First-principles data

Task: estimate the PET-OMat-S (machine-learned potential) result for Na2Fe2OSe2 [I4/mmm].
Answer: B_0 50 GPa

Task: estimate the HSE06 result for the (10-10) Sc6IrAs2 surface [P-62m] (12.6 Å thick).
Answer: DOS within ~0.2 eV of E_F 0.671 states/eV per atom